DFT results

## MgO (magnesium monoxide), substitutional C impurity at the O site, charge +2, spin 1, about C2v symmetry, nucleus: Mg with 5 O at 1.90 to 2.16 Å and 1 C at 2.10 Å, 2.1 Å from the atom with the most spin, mean of 2 alike
DD-PBE0 on HSE06 geometries results
remark: this charge is never the stable one
e²qQ/h for ²⁵Mg: 9.19 MHz
∫(ρ↑ − ρ↓) dV over the atom's Voronoi cell: 0.041 electrons